Simulation summary

Compound & System & Method & Remark & Shortest bond length O-Ti [Å] & Longest bond length O-Ti [Å] & Bond length O-Mo (to the adsorbate) [Å] \\
\hline
bare (101) surface of anatase TiO₂ & surface O atom (bonded to 3 Ti, and to Mo of the adsorbate; 0.1 Å below the adsorbate-free surface's top heavy atom) beside intact adsorbed MoF6, θ = 0.86 nm⁻² & r²SCAN+rVV10 & at best metastable, as a reacted form is lower & 2.11 & 2.37 & 2.07 \\